r2SCAN+rVV10 predicts that C14 Mn2Nb has a shear elastic modulus of 104 GPa and a Young's modulus E of 239 GPa.
r²SCAN predicts that Ru2Co2MnB (space group P6_3/mmc) has a shear elastic modulus of 107 GPa and a Young's modulus E of 278 GPa.
r²SCAN predicts that IrScNi2MgLi5O10 (space group C2) has a shear elastic modulus of 88 GPa and a Young's modulus E of 213 GPa.
r2SCAN+rVV10 predicts that Sc2(SeO3)3 (space group R3m) has a shear elastic modulus of 14 GPa and a Young's modulus E of 38 GPa.
r²SCAN gives W2V3CoTe12 (space group P3m1) a shear elastic modulus of 17 GPa and a Young's modulus E of 42 GPa.
r²SCAN predicts that AlMn4Ti3H (space group Pmmm) has a shear elastic modulus of 38 GPa and a Young's modulus E of 97 GPa.
r²SCAN predicts that Sn4Mn7Ti5 (space group P-43m) has a shear elastic modulus of 42 GPa and a Young's modulus E of 110 GPa.
r²SCAN predicts that Fe9Hf2Th (space group R-3m) has a shear elastic modulus of 81 GPa and a Young's modulus E of 204 GPa.
r²SCAN gives BiPb2O6 (space group P-3) a shear elastic modulus of 42 GPa and a Young's modulus E of 110 GPa.
r²SCAN gives Li3InP2 (space group I-42d) a shear elastic modulus of 38 GPa and a Young's modulus E of 90 GPa.
r2SCAN+U predicts that Mn3Na2O4 (space group P-3m1) has a shear elastic modulus of 33 GPa and a Young's modulus E of 84 GPa.
PBEsol gives MnHfTi4N5 (space group P4/nmm) a shear elastic modulus of 187 GPa and a Young's modulus E of 462 GPa.
r²SCAN gives Al6Cr8Zr3ScC6 (space group Cm) a shear elastic modulus of 127 GPa and a Young's modulus E of 296 GPa.
PBEsol gives Co2ScLaC2 (space group P-4m2) a shear elastic modulus of 50 GPa and a Young's modulus E of 135 GPa.
r²SCAN gives K8SrCdW4ReO24As (space group P1) a shear elastic modulus of 12 GPa and a Young's modulus E of 31 GPa.
r²SCAN predicts that zinc gallium sulfide (ZnGa2S4) (space group I-42d) has a shear elastic modulus of 28 GPa and a Young's modulus E of 72 GPa.
r2SCAN+U gives V5O8 (space group Cc) a shear elastic modulus of 74 GPa and a Young's modulus E of 193 GPa.
r²SCAN predicts that RuCa2SrH8 (space group P-3m1) has a shear elastic modulus of 30 GPa and a Young's modulus E of 71 GPa.
r2SCAN+U gives IrSc2Ni3Ba6O18 (space group P3m1) a shear elastic modulus of 73 GPa and a Young's modulus E of 185 GPa.
r²SCAN predicts that Co3Mn2VB3 (space group Pmma) has a shear elastic modulus of 166 GPa and a Young's modulus E of 406 GPa.
r²SCAN gives CaCeEuYBi2Au2O12 (space group P1) a shear elastic modulus of 38.2 GPa and a Young's modulus E of 102 GPa.
r²SCAN predicts that LiBe3O5B (space group P2_1) has a shear elastic modulus of 109 GPa and a Young's modulus E of 265 GPa.
r2SCAN+U gives CoO (space group Pm-3n) a shear elastic modulus of 21 GPa and a Young's modulus E of 58 GPa. When CoO (cubic, Fm-3m) is measured, the shear modulus is 70 GPa (polycrystal, 293 K) and the Young's modulus is 186 GPa (polycrystal, 293 K, isotropic average from single-crystal data).
r²SCAN gives ReTi2O6 (space group P4_2/mnm) a shear elastic modulus of 105 GPa and a Young's modulus E of 277 GPa.